Compound, Symmetry, Case, Method, Remark, Result
"amorphous Si2N2O with 1.7 NH2, 3.4 OH and 3.4 NH per nm²", -, "recoil ejection of H from the surface, kick along the outward normal to the H atom, which has 1 H-N bond to the surface and is outermost, 1.18 nm² cell at 0 K", r2SCAN molecular dynamics, "not checked against measurements; a learned potential made the glass; from the kinematics of one elastic head-on hit from behind, so not a sputtering threshold", kinematic minimum of the He ion energy for producing the threshold recoil 8.56 eV; kinematic minimum of the Ne ion energy for producing the threshold recoil 30.4 eV; kinematic minimum of the Ar ion energy for producing the threshold recoil 57.3 eV; kinematic minimum of the Kr ion energy for producing the threshold recoil 117 eV; kinematic minimum of the Xe ion energy for producing the threshold recoil 182 eV; minimum incident electron energy to transfer the threshold recoil energy 2.52 keV
interstitial O in amorphous InGaZnO4, -, "at a site where it rests at charge 0 as a peroxide ion, with O bonded to Ga at 1.86 Å, and O bonded to Zn at 2.01 Å, In at 2.15 Å", r²SCAN, "a learned potential made the glass; not checked against measurements, and a related check on crystals missed; a single hole may be bound too weakly; one site in one model; includes a lasting rearrangement of the glass; a lower form of another sort isn't counted", correlation energy U -0.80 eV
non-crystalline In–Ga–Zn oxide with [In]:[Ga]:[Zn] = 1:1:4, -, "Zn atom (bonded to 4 O; 3.60 Å from the defect) at interstitial H (charge +1; as a hydroxyl; nearest metals Zn at 2.4 Å, Zn at 2.4 Å, Zn at 2.5 Å, Zn at 2.7 Å and In at 2.7 Å)", r²SCAN, "such values missed their lab check; a learned potential made the glass; the sign means little, as η is near 1", ⁶⁷Zn NMR quadrupolar coupling parameter C_Q 14.5 MHz; EFG asymmetry parameter η 0.99
vapor-phase ligand metathesis of BH(CH3)2 with SiH4 giving BH2CH3 and SiH3CH3, -, -, PW6B95-D3(BJ)//ωB97X-D3(BJ), not checked against measurements, enthalpy of the singlet transition state relative to the separated reactants at 298 K 84.3 kJ mol⁻¹
BF3 on an initially clean (110) surface of InP, -, molecularly adsorbed at 0.68 per nm², ωB97M-V//r2SCAN+rVV10, the same calculation in r2SCAN+rVV10 missed its lab check, adsorption energy (negative if bound) -0.79 eV
ZrSi2, "Cmcm, no. 63", "Sc diffusing by the vacancy mechanism, on Zr's site, paired with a Zr vacancy, axes c < a < b", RPBE on r2SCAN geometries, the same calculation in r2SCAN missed its lab check, activation energy of diffusion at a fixed vacancy concentration 4.88 eV
oxidation of the Si-Si bond in the silicon cluster model SiH2(SiH3)-SiH3 by H2O2 in aqueous solution, -, "1 extra explicit H2O, 1 M etchant, multistep oxidation", ωB97M-V/SMD//B3LYP-D4, this method missed its lab check; the change with temperature is unreliable, Gibbs free energy barrier at 80 °C (largest rise from the reactants or any preceding minimum) 146.8 kJ mol⁻¹; decadic logarithm of the Eyring–Polanyi rate per bond in s⁻¹ at 80 °C with etchant at 1 mol dm⁻³ -8.8
gaseous Al(tBu)3, -, name: tris(tert-butyl)aluminium, binary-encounter-Bethe (BEB) theory on G0W0 levels//ωB97X-D3(BJ), not checked against measurements, "k_ion (Maxwellian electrons, kBT = 2 eV) 1.1e-15 m³/s; k_ion (Maxwellian electrons, kBT = 3 eV) 8.5e-15 m³/s; k_ion (Maxwellian electrons, kBT = 5 eV) 5.5e-14 m³/s; k_ion (Maxwellian electrons, kBT = 10 eV) 2.8e-13 m³/s"
Ti2AlN, "P63/mmc, no. 194", Cr_{i} migration, optB86b-vdW on r2SCAN geometries, -, Cr magnetic moment at the saddle point 2.15 μB
non-crystalline In–Ga–Zn oxide with [In]:[Ga]:[Zn] = 3:1:1, -, "In atom (bonded to 6 O; to 5 O without the defect; 3.12 Å from the defect) at an O vacancy holding two H (charge +2; as one H on metal and a hydroxyl; the missing O was bonded to 4 In; nearest metals In at 2.1 Å, In at 2.5 Å, In at 2.6 Å, In at 3.1 Å and In at 3.7 Å)", HSE06 on r2SCAN geometries, "such values missed their lab check, which had only other elements; a learned potential made the glass", ¹¹⁵In NMR quadrupolar coupling parameter C_Q -288 MHz
bare Ir(111), -, "ordered monolayer of the thiol C7H8S (R-SH → RS* + ½ H2, R = benzyl)", optB88-vdW on rev-vdW-DF2 geometries, "not checked against measurements; a thicker slab probably binds a little more strongly; a small difference, which magnifies errors", "reaction energy ΔEr per molecule inserted into the monolayer (from 3.93 to 4.49 molecules/nm², negative if downhill) -1.2 eV; reaction energy ΔEr per molecule inserted into the monolayer (from 4.49 to 5.24 molecules/nm², negative if downhill) -1.7 eV"
Ar at the Σ13 (320) symmetric tilt grain boundary about [001] in fcc Cu, -, area per solute atom of 0.69 nm², RPBE, the same calculation in r2SCAN missed its lab check, "lowest segregation energy, referenced to a substitutional site in bulk Cu (negative values favour segregation) -1.48 eV"
reaction Hf(N(CH3)2)CpN* + H* → HfCpN* + HN(CH3)2* on Hf/N-terminated HfN(100), -, -, RPBE//rev-vdW-DF2, "the saddle is only one stage's, and another may be higher; DFT didn't follow the whole path", activation energy relative to the separately adsorbed reactants 1.71 eV
zinc-blende ZnS, F-43m, "In on Zn's site, with the pure elements as reservoirs", rev-vdW-DF2 with HSE06 band edges, not checked against measurements, defect formation energy at mid-gap 0.94 eV; favoured charge state with the Fermi energy at the middle of the band gap 1 e
monoclinic Ga2O3, -, "V_{O}–N_{O} complex, O sites with 4 Ga ligands, mean bond length 2.01 Å, and 3 Ga ligands, mean bond length 1.87 Å, net spin moment 1 μB when the charge is +2 and 0 μB when it is +1, metastable geometry at charge +1", r²SCAN, "such barriers missed their lab check, and real ones can be far lower", "height of the crossing point above the initial-state minimum in the configuration coordinate diagram, electron capture at q = +2 0.08 eV; non-radiative electron-capture barrier by Marcus theory, starting from charge state +2 0.07 eV"
"Mg-doped AlSb (F-43m, 2.7×10²⁰ cm⁻³, 1.56% of Al sites substituted)", -, "ordered doping with neutral centers, lattice parameters constrained to undoped r2SCAN+rVV10 values, excluding spin-orbit coupling", r²SCAN, not checked against measurements, valence band maximum relative to the Fermi level in the undoped crystal with the same hole density and a uniform neutralising background 0.110 eV
Pt2Al3, "P-3m1, no. 164", "free-standing wire, 0.65 nm across and running along [10-10],, modeled as a periodic Al9Pt6 cell of 15 atoms", r²SCAN, partly reconstructed from the ideal cut, density of states at the Fermi level 0.506 states/(eV atom)
α-cristobalite SiO2(101) with 4.9 single silanols per nm², -, "band of the symmetric N-H stretch of NH2 bonded to Hf (one mode per cell) at the reacting site after the step O-HfBr3* + NH3 → O-HfBr2(NH2)* + HBr (earlier: HfBr4 binds at O-H and loses Br as HBr), 1.6 nm² cell", rev-vdW-DF2, the product may have lower forms, mean bond length ⟨r⟩ of the stretching bonds 1.024 Å
amorphous In-Zn-O with In:Zn = 1:5, -, "O atom (bonded to 3 Zn; to 1 In and 3 Zn without the defect; 2.67 Å from the defect) at interstitial H (charge +1; as a hydroxyl; nearest metals Zn at 2.4 Å, Zn at 2.4 Å, Zn at 2.5 Å, Zn at 2.6 Å and Zn at 2.7 Å)", r²SCAN, "not checked against measurements; a learned potential made the glass; includes a lasting rearrangement of the glass; without the cell's charged background, about 0.2 eV higher per unit of positive charge; with the core hole its sign may differ", initial-state O 1s core-level shift (CLS) from the mean O binding energy in the defect-free film -0.62 eV; initial-state oxygen 1s core-electron binding energy minus that of the same atom without the defect -0.71 eV
reaction Cu(iPr-amd)* → Cu* + iPr-amd* on Al-terminated θ-CuAl2(001) precovered with 16.4 H per nm², -, "1.83 nm² cell, iPr-amd: N,N'-diisopropylacetamidinate", harmonic transition-state theory on r2SCAN+rVV10//rev-vdW-DF2, "the same calculation in rev-vdW-DF2 missed its lab check on clean surfaces' barriers; the surface itself rearranges; the layer rearranges into a higher form than its reference, and a lower one may exist; may include a further rebuilding of the surface; the barrier may be far too high, as the top wasn't joined to the reactant; no saddle, as the path falls straight to the products; may be too fast, as any rise to the separated fragments isn't counted", "log10(k1/s⁻¹), forward step, T = 200 °C 1.7; log10(k1/s⁻¹), forward step, T = 300 °C 3.5; log10(k1/s⁻¹), forward step, T = 400 °C 4.7"
amorphous Ga-Zn-O with Ga:Zn = 1:2, -, "Zn atom (bonded to 4 O; 3.91 Å from the defect) at interstitial H (charge +1; as a hydroxyl; nearest metals Ga at 2.3 Å, Zn at 2.4 Å, Ga at 2.4 Å, Ga at 2.6 Å and Zn at 2.7 Å)", r²SCAN, such values missed their lab check; a learned potential made the glass, ⁶⁷Zn NMR quadrupolar coupling parameter C_Q 42.8 MHz; EFG asymmetry parameter η 0.44
a-HfO2/a-InGaZn4O7 stack, -, Ga atom (bonded to 3 O at 1.82 to 1.96 Å and 1 Zn at 2.40 Å; 2.0 Å from the defect's centre; 2.6 Å into the amorphous InGaZn4O7 from the interface) at an O vacancy (charge 0; 2.0 Å into the amorphous InGaZn4O7 from the interface) in a stack, HSE06, one small model of the interface; includes a wider rearrangement of the stack; atoms move off their sites, IAO atomic charge of gallium in the electronic ground state 0.33 e
"MFM capacitor at V = 0 (film: Pca21 Hf0.5Zr0.5O2 (001), both electrodes: Ta (110))", -, "thickness 8 cation planes, chemically ordered alloy, bcc-Ta strained in plane to the ferroelectric, atomically sharp interfaces, monodomain, polarization with respect to the cubic fluorite phase", PBEsol on r2SCAN+rVV10 geometries, the same calculation in HSE06 missed its lab check, n-type Schottky barrier with polarisation pointing towards the interface 1.47 eV
gaseous WF5(NiPr2), -, name: (diisopropylamido)pentafluorotungsten, ωB97X-D3(BJ), -, E_ZPE 5.712 eV